{"formula": "monoclinic Re2La3O10", "sg": "C2/m", "case": "-1.5% biaxial strain in the (001) plane", "xc": "GGA-PBE", "degree of spin polarisation around EF [%]": 8.13, "largest local spin magnetic moment μ_spin [μB]": 0.213, "strain energy [meV/atom]": 3.748, "average in-plane stress (tensile positive) [GPa]": -2.723}
{"formula": "rhombohedral Sb2RuFeO6", "sg": "R3", "xc": "GGA-PBE", "remark": "doubtful", "degree of spin polarisation around EF [%]": 33.70}